DFT results

A C atom (in CH3; bonded to 3 H, and to Si of the surface) of reacted GaMe3 (split into C2H6Ga (on Si) and CH3 (on Si)) on dimerized Si(100) (2×1) with a monolayer of H, one on each dimer atom (0.85 nm⁻² coverage) was studied in HSE06 ΔSCF on r2SCAN+rVV10 geometries (remark: its lab check passed, but had no case like this; other products may be lower), where its C 1s BE (vs. E<sub>vac</sub> of the adsorbate-free surface, one-point calibration to experiment) equals 289.10 eV. Within HSE, a substitutional chlorine impurity (Cl_O) in an amorphous oxide of In and Ga in the atomic ratio 1:5 (at an O site with original Ga–O bond lengths of 1.87, 1.91 and 1.92 Å) (remark: a learned potential made the glass; not checked against measurements; one site in one model) is found to have a (−1/+1) transition level below the conduction band of -0.91 eV. Within r²SCAN, Cl on O's site in α-Al2O3 in R-3c (charge +1, atom: Al with 5 O at 1.77 to 2.05 Å and 1 Cl at 2.26 Å, 2.3 Å from the defect) is found to have a QTAIM atomic charge of Al in the ground state of 2.50 e and a Δq<sub>Bader</sub>(Al) relative to the pristine bulk of -0.01 e. The reaction O-H* + HfCp2Me2 → O-Hf(C5H5)2Me* + CH4 (HfCp2Me2 = bis(cyclopentadienyl)dimethylhafnium) on a-MoO<sub>3</sub> surface (4.1 OH nm⁻²) representing the native oxide of molybdenum (A = 1.46 nm² per cell) was studied in rev-vdW-DF2//r2SCAN+rVV10 (remark: not checked against measurements; one patch of a glass that a learned potential made), where its overall reaction energy, separated reactants to separated products equals -2.63 eV. Within r2SCAN + SOC + Boltzmann transport with a constant relaxation time, rock-salt LaS (cell and coordinates from the r²SCAN meta-GGA) (remark: the same calculation in r2SCAN missed its lab check on Hall coefficients for a constant mean free path; without dispersion, so weakly bound layers or chains may lie too far apart) is found to have a low-field Hall coefficient R<sub>0</sub> at T = 295 K of -2.83 ×10⁻¹⁰ m³/C. Within r2SCAN+rVV10, wurtzite ZnO with Ca on 25% of the cation sites (stress-free, one quasi-random Zn36Ca12O48 cell, lowest unconstrained path found for polarization reversal in 48 formula units) (remark: not checked against measurements) is found to have a transition-state energy for polarization switching, relative to the initial polar state of 44.9 meV per formula unit. Within r²SCAN, an O atom (bonded to 3 In at 2.05 to 2.13 Å) in InGaZnO<sub>4</sub> in the amorphous phase (sample 6, generated by quenching, no defect introduced) (remark: such values missed their lab check; a learned potential made the glass) is found to have an oxygen-17 quadrupolar coupling C_Q of 4.42 MHz and an asymmetry parameter of the nuclear quadrupole interaction of 0.40. AlCl3/α-cristobalite SiO2(101), surface groups: 2.4 OSiMe3 nm⁻² + 2.4 OH nm⁻² (non-dissociative adsorption, θ = 0.61 nm⁻²) was studied in RPBE-D3//r2SCAN+rVV10 (remark: not checked against measurements; distant slab atoms move, so it may depend on the cell's size; one of several forms of this termination; counts from the monomer, though the vapour can be largely dimers), where its adsorption energy, negative when adsorption is favourable equals -1.19 eV. An In atom (bonded to 5 O; 2.48 Å from the defect) at interstitial H (charge -1; as a hydroxyl; nearest metals Zn at 2.4 Å, Ga at 2.5 Å, In at 2.5 Å, In at 3.0 Å and Ga at 3.2 Å) in amorphous In-Ga-Zn oxide (In:Ga:Zn = 2:2:1) was studied in r²SCAN (remark: such values missed their lab check, which had only other elements; a learned potential made the glass; it may ionize in a larger cell; metals trap two of the electrons, and in HSE06 such forms are almost never as stable as charge +1), where its ¹¹⁵In quadrupolar coupling constant C_Q equals -161 MHz and its asymmetry parameter of the nuclear quadrupole interaction equals 0.78. the second transition state in the aqueous oxidation of the Si-Ge bond of Si(GeH3)(OH)2-GeH3 (a cluster model of SiGe) by H2O2 (3 further explicit waters, etchant at 1 mol/L, multistep oxidation; at this point: Ge-O forms, Si-Ge breaks, O-O breaks and 2 H transfers) was studied in B3LYP-D4/C-PCM, where its Si-Ge bond distance (bond to the leaving group) equals 2.509 Å and its imaginary frequency magnitude equals 444 cm-1. Within optB88-vdW//rev-vdW-DF2, cyclo-C(CH<sub>2</sub>)CHCHCHCH adsorbed on Ir(111) (remark: the same calculation in rev-vdW-DF2 missed its lab check) is found to have a surface binding energy of the adsorbate, E<sub>b</sub> (negative if bound) of -3.51 eV and a formation energy (reference species: CH<sub>4</sub>(g), H<sub>2</sub>(g)) of 4.26 eV. the gas-phase reaction Ti(hmds)(OMe)3 → Ti(OMe)3 + hmds (hmds: bis(trimethylsilyl)amido) was studied in a collision-limit estimate on PBE0-D3(BJ) (remark: not checked against measurements), where its log10(k∞,max/s⁻¹) at 200 °C equals -17.0, its log10(k∞,max/s⁻¹) at 300 °C equals -10.0 and its log10(k∞,max/s⁻¹) at 400 °C equals -5.1. The etch step (*N)SiF3 + HF(g) → *NH + SiF4(g) (HF breaking the last Si-N back bond; once the site has reacted with 2 HF) on amorphous Si3N4 with 4.3 F and 4.3 NH per nm² (at the Si that starts bonded to F at 1.57, F at 1.58, F at 1.58 and N at 1.67 Å, whose 1.67 Å bond breaks, 1.16 nm² cell) was studied in HSE06-D3(BJ)//r2SCAN+rVV10 (remark: not checked against measurements; one patch of a glass that a learned potential made; one site of one small amorphous model; the surface is metastable, as it has a lower form), where its initial-state adsorption energy E<sub>ad</sub> (negative for binding) equals -0.28 eV. Within r2SCAN on r2SCAN+rVV10 geometries, an isolated slab with 2 metal-atom layers built from bulk ferroelectric Pca21 Hf<sub>0.5</sub>Zr<sub>0.5</sub>O<sub>2</sub> in the (100) orientation (polar axis: c, ordering: alternate Hf and Zr planes, adsorbate loading per face: 2 H<sub>2</sub>O per 26 Å²) (remark: the same calculation in r2SCAN+rVV10 missed its lab check) is found to have a specific surface energy (mean of both faces, relative to the crystal and free H2O at 0 K) of -0.12 J m-2. Au in Fm-3m (under uniaxial tension along [111], all other stress components relaxed) was studied in r²SCAN (remark: not checked against measurements; in r2SCAN an instability sets in before the peak), where its engineering strain corresponding to the ideal tensile strength equals 16.7 %. Within scalar-relativistic r2SCAN, an isolated P⁰–Rb⁰ atom pair (lowest-energy spin-unrestricted solution found) is found to have a S² expectation value at an internuclear distance of 1.8 Å of 0.00, a S² expectation value at an internuclear distance of 2 Å of 0.00, a S² expectation value at an internuclear distance of 2.2 Å of 2.01, a S² expectation value at an internuclear distance of 2.4 Å of 2.01 and a S² expectation value at an internuclear distance of 2.6 Å of 2.01. electron-impact ion-pair formation from gas-phase ZrOCl giving ZrO⁺ and Cl⁻ was studied in ωB97M-V//ωB97X-D3(BJ) (remark: not checked against measurements), where its thermodynamic threshold energy at 0 K equals 7.91 eV. Within HSE06 on r2SCAN geometries, an O atom (bonded to 4 In at 2.08 to 2.39 Å) in In<sub>2</sub>O<sub>3</sub> in the amorphous phase (sample 4, generated by quenching, no defect introduced) (remark: such values missed their lab check; a learned potential made the glass) is found to have an oxygen-17 quadrupolar coupling C_Q of -1.03 MHz. Within optB88-vdW//rev-vdW-DF2, the reaction Al(MeCp)I2* → Al(MeCp)I* + I* on Al/Sc-terminated Al3Sc(111) (remark: the same calculation in rev-vdW-DF2 missed its lab check) is found to have a forward barrier E<sub>a</sub>,fwd, referenced to the adsorbed reactant of 0.10 eV and an E<sub>TS</sub> relative to the gas-phase reactant of -2.48 eV. the reaction SnBr<sub>2</sub>I(g) + e⁻ → SnBrI⁻(g) + Br(g) was studied in PBE0-D3(BJ)//ωB97X-D3(BJ) (remark: not checked against measurements), where its thermodynamic threshold energy at 0 K equals -0.20 eV. the reaction Ru(PF3)3* → Ru(PF3)2* + PF3* on Ru(0001) was studied in optB88-vdW//rev-vdW-DF2 (remark: the same calculation in rev-vdW-DF2 missed its lab check; an earlier saddle may be higher), where its forward barrier E<sub>a</sub>,fwd, referenced to the adsorbed reactant equals 0.40 eV. MoCl<sub>5</sub>(a) → MoCl<sub>4</sub>(a) + Cl(a) on the Mo(321) facet was studied in RPBE//rev-vdW-DF2 (remark: the saddle has no imaginary mode on a rigid slab; it probably has a faster way to split; the saddle is mainly another motion than the bond's breaking; further bonds break past the saddle), where its forward barrier E<sub>a</sub>,fwd, referenced to the adsorbed reactant equals 0.00 eV and its E<sub>TS</sub> relative to the gas-phase reactant equals -4.84 eV. Within r2SCAN+rVV10, a 2-atom Mo cluster on TiN(111), with a full layer of O in the places of the next N, and H on one O in three (lowest heaped or upright form) (remark: an idealized termination) is found to have a shortest Mo-Mo internuclear distance in the cluster of 1.99 Å, a shortest bond length to surface O of 2.19 Å, a Bader net charge on the supported cluster (positive = electron-deficient) of 0.68 e, a total Hirshfeld spin moment of the cluster of 1.2 μ_B and a cluster–substrate binding energy excluding the relaxation of the detached cluster (positive = bound) of 1.54 eV. a freestanding (112)-oriented tetragonal ZrO<sub>2</sub> (P42/nmc) thin film with a thickness of 8 cation layers (2 adsorbed H<sub>2</sub>O per face per 37 Å² surface unit cell, indices based on a 3.6 × 3.6 × 5.2 Å unit cell) was studied in one-shot HSE06 on r2SCAN+rVV10 orbitals and geometries (remark: not checked against measurements; it may have no barrier to the lower form; only metastable), where its relative energy ΔE taking the bulk m-phase (P21/c) and isolated H<sub>2</sub>O at 0 K as zero equals 123.9 meV per cation.